4H-silicon carbide, cobalt dopant on a silicon site (Co_Si), 4H phase, 1×10²⁰ defects/cm³ on Si h sites, -2 charge state, spin moment 3 μB each, excluding scattering by free carriers, isotropic average; HSE06 (partly with r2SCAN force constants) + T-matrix and Boltzmann transport (remark: the same calculation in r2SCAN missed its lab check on dopants that give free carriers; the defect's scattering is probably a little low; leaves out scattering by the defect's spin or reorientation; from a small supercell, whose images affect the defect strongly); kL (T = 300 K, boundary scattering length 20 nm) 25.4 W m-1 K-1; kL (T = 300 K, boundary scattering length 100 nm) 54.4 W m-1 K-1; kL (T = 300 K, boundary scattering length 1000 nm) 102 W m-1 K-1
indium gallium zinc oxide (ZnInGaO4) (#160), silicon dopant on an indium site (Si_In), ordered cell, q = +1, no phonon-electron scattering, n_def = 1e20 cm⁻³, isotropic average; r2SCAN + T-matrix and Boltzmann transport (remark: this method missed its lab check on dopants that give free carriers; the real, disordered material conducts heat much less well); κ_lat at 300 K with the defects modeled as pure mass disorder 23.1 W m-1 K-1
zinc blende gallium arsenide (#216), fluorine interstitial defect (F_i), charge state -1, free-carrier scattering neglected, defect concentration 1 × 10²⁰ cm⁻³; r2SCAN + T-matrix and Boltzmann transport (remark: this method missed its lab check on dopants that give free carriers; the defect's scattering is probably a little low); LTC at 300 K with the defect modelled as massless and altering only the interatomic force constants 24.3 W m-1 K-1
α-gallium nitride, hydrogen dopant on a nitrogen site (H_N), uncharged, H shifted off its lattice site, akin to an interstitial next to a vacancy, 1E20 defects per cm³, mean over directions; r2SCAN + T-matrix and Boltzmann transport (remark: this method missed its lab check); kL (T = 300 K, boundary scattering length 20 nm) 16.0 W m-1 K-1; kL (T = 300 K, boundary scattering length 100 nm) 31.8 W m-1 K-1; kL (T = 300 K, boundary scattering length 1000 nm) 49.3 W m-1 K-1
carbon (C) (#227), substitutional sodium impurity (Na_C), neutral defect with 3 unpaired electrons; PBEsol (partly with r2SCAN force constants) + T-matrix and Boltzmann transport (remark: the same calculation in r2SCAN missed its lab check; leaves out scattering by the defect's spin or reorientation; rough, as it's largely extrapolated to long waves; from a small supercell, whose images affect the defect strongly; rough, as a distortion around the defect is nearly unstable); phonon thermal conductivity at 300 K and a defect density of 1 × 10²¹ cm⁻³ 121 W m-1 K-1
α-Al2O3 (R-3c), Ga on Al's site, neutral, 1e20 defects/cm³, averaged over directions; HSE06 (partly with r2SCAN force constants) + T-matrix and Boltzmann transport (remark: the same calculation in r2SCAN missed its lab check); kL (T = 300 K, boundary scattering length 20 nm) 11.7 W m-1 K-1; kL (T = 300 K, boundary scattering length 100 nm) 18.6 W m-1 K-1; kL (T = 300 K, boundary scattering length 1000 nm) 27.0 W m-1 K-1
zinc blende Ge0.5Si0.5 (#216), zinc interstitial defect (Zn_i), ordered approximant, zero net defect charge; r2SCAN + T-matrix and Boltzmann transport (remark: this method missed its lab check; the real, disordered material conducts heat much less well); κph (T = 300 K, n_def = 1 × 10¹⁷ cm⁻³) 127 W m-1 K-1; lattice thermal conductivity κL (300 K, 1e18 defects/cm³) 122 W m-1 K-1; lattice thermal conductivity at 300 K for a defect concentration of 1 × 10¹⁹ cm⁻³ 95.0 W m-1 K-1; lattice thermal conductivity κL (300 K, 1e20 defects/cm³) 48.4 W m-1 K-1; phonon thermal conductivity at 300 K and a defect density of 1 × 10²¹ cm⁻³ 18.6 W m-1 K-1
beta-Ga2O3 (C2/m), Y on Ga's site, octahedral Ga site, neutral, 1e20 defects/cm³, averaged over directions; r2SCAN + T-matrix and Boltzmann transport (remark: this method missed its lab check); kL (T = 300 K, boundary scattering length 20 nm) 5.46 W m-1 K-1; kL (T = 300 K, boundary scattering length 100 nm) 8.41 W m-1 K-1; kL (T = 300 K, boundary scattering length 1000 nm) 12.4 W m-1 K-1
wurtzite AlN (P63mc), interstitial W, neutral, averaged over directions; HSE06 (partly with r2SCAN force constants) + T-matrix and Boltzmann transport (remark: the same calculation in r2SCAN missed its lab check; rough, as it's largely extrapolated to long waves; from a small supercell, whose images affect the defect strongly); phonon thermal conductivity at 300 K and a defect density of 1 × 10²¹ cm⁻³ 21.2 W m-1 K-1